Simulation summary

Task: estimate the HISS result for the O-site N dopant in a-InGaZnO<sub>4</sub> (site average) (remark: a learned potential made the glass; not checked against measurements, and a related check on crystals missed).
Answer: reaction energy E<sub>r</sub> for occupying the vacant O site from ½N<sub>2</sub> (charge state going from 0 to -1, electron chemical potential at the CBM, negative if downhill) -0.35 eV and reaction energy E<sub>r</sub> for occupying the vacant O site from ½N<sub>2</sub> (charge state going from +2 to -1, electron chemical potential at the CBM, negative if downhill) -1.09 eV

Task: estimate the DD-RSH-CAM result for Mg<sub>W</sub> in tungstic oxide (WO<sub>3</sub>) (P2<sub>1</sub>/c, monoclinic) (remark: the carriers may be the host's own; a charge may not be stable).
Answer: charge-state transition level (+1/+2) referenced to the VBM 0.38 eV and charge-state transition level (+1/+2) under the CBM 3.49 eV

Q: What does r²SCAN+rVV10 give for an MFM capacitor of tetragonal (P4mm) BaTiO<sub>3</sub> (001) with its Co-terminated CoAl(001) top and bottom electrodes shorted (single-domain BaO-terminated slab, 17 cation layers thick, CsCl-type CoAl constrained to the slab's in-plane lattice, abrupt contacts) (remark: the same calculation in HSE06 missed its lab check; sensitive to spin; carriers spilled into the film in r2SCAN+rVV10, so barriers and fields reflect a pinned band edge, not the interface)?
A: The E<sub>C</sub> − E<sub>F</sub> at the interface that the polarisation points away from is 0.55 eV, the electron barrier height for polarization directed toward the interface is -0.22 eV, the Schottky barrier for holes Φ<sub>Bp</sub> (P away from the contact) is 1.66 eV and the E<sub>F</sub> − E<sub>V</sub> at the interface that the polarisation points towards is 2.43 eV.

Task: estimate the harmonic transition-state theory on RPBE//rev-vdW-DF2 result for the reaction HI* → H* + I* on Ru(0001) precovered with 5.9 I per nm² (1.02 nm² cell) (remark: the saddle is mainly another motion than the bond's breaking).
Answer: log10 of the reverse rate coefficient in s⁻¹ per surface site at 300 °C, for unit coverages of the reacting species 2.9